{"compound": "bond scission of adsorbed CCCCC that gives CCC* and C2* on Si-terminated C54-type TiSi2(111)", "method": "rev-vdW-DF2", "remark": "not checked against measurements; the surface itself rearranges", "reaction energy (each species adsorbed separately) [eV]": 0.43}
{"compound": "amorphous SiO2 with a methylated surface, used as a model of SiOCH, having 2.8 Si-CH3 and 1.4 OH per square nanometer", "system": "reaction O-H* + Ru(acac)2(CO)2 → O-Ru(acac)(CO)2* + Hacac (Ru(acac)2(CO)2 = bis(acetylacetonato)dicarbonylruthenium), 1.45 nm² of surface per supercell", "method": "HSE06-D3(BJ)//r2SCAN+rVV10", "remark": "not checked against measurements; one patch of a glass that a learned potential made; the slab may have a lower form", "reaction energy (from the separated reactants to the adsorbed products) [eV]": -0.77, "reaction energy (from the separated reactants to the separated products) [eV]": 0.91, "reaction energy (from the separated reactants to the separated products, with the surface annealed) [eV]": 0.54, "desorption energy of the gaseous product [eV]": 1.68}
{"compound": "reaction Ta(CH3)3Cl* + AlH(CH3)2Cl* → TaH(CH3)3Cl* + Al(CH3)2Cl* on the Al-terminated Al3Ta(110) surface", "method": "RPBE//rev-vdW-DF2", "remark": "this method puts whole depositions too far uphill", "reaction energy (each species adsorbed separately) [eV]": 0.17}
{"compound": "transfer of the CH3C(CH2)(CH3)N ligand from adsorbed Mo(CH3C(CH2)(CH3)N) to the Mo(321) surface, giving Mo* and CH3C(CH2)(CH3)N*", "method": "rev-vdW-DF2", "remark": "this method puts whole depositions too far uphill", "reaction energy (each species adsorbed separately) [eV]": -0.14}
{"compound": "Si(100)-(2×1) slab fully Cl-capped at the dimers, one Cl per dimer atom", "system": "etch step (*Si)SiCl3 + HCl(g) → *SiH + SiCl4(g) (HCl breaking the last Si-Si back bond; once the site has reacted with 2 Cl2; Ge in place of one of the site's Si neighbours), periodic surface cell, 1.18 nm² in area", "method": "RPBE//r2SCAN+rVV10", "remark": "not checked against measurements; includes the strain of a crowded layer; other bonds change too", "reaction energy (from the separated reactants to the separated products) [eV]": -4.30, "reaction energy (from the separated reactants to the adsorbed products, before desorption) [eV]": -4.11, "desorption energy of the gaseous product [eV]": -0.20}
{"compound": "surface decomposition of SiCl3F* to SiCl3* + F* on the Si termination of CoSi2(111)", "method": "optB88-vdW//rev-vdW-DF2", "remark": "not checked against measurements", "reaction energy (each species adsorbed separately) [eV]": -0.45}
{"compound": "the reaction Ni(tmeda)Cl2* + SiI3* → Ni(tmeda)Cl* + SiClI3* on Si-terminated NiSi2(111)", "system": "tmeda: tetramethylethylenediamine", "method": "r2SCAN+rVV10//rev-vdW-DF2", "remark": "this method puts whole depositions too far uphill", "reaction energy (each species adsorbed separately) [eV]": -0.24}
{"compound": "bare (100) face of TiN", "system": "reaction [CH3S]* + Ru(tmm)(CO)3 → [CH3S]Ru(tmm)(CO)2* + CO (Ru(tmm)(CO)3 = tricarbonyl(trimethylenemethane)ruthenium) at a full inhibitor layer of methanethiol (bound by MeSH → CH3S* + ½ H2; 6.2 per nm²), 1.78 nm² of surface per supercell", "method": "rev-vdW-DF2//r2SCAN+rVV10", "remark": "not checked against measurements", "reaction energy (from the separated reactants to the separated products) [eV]": 1.18}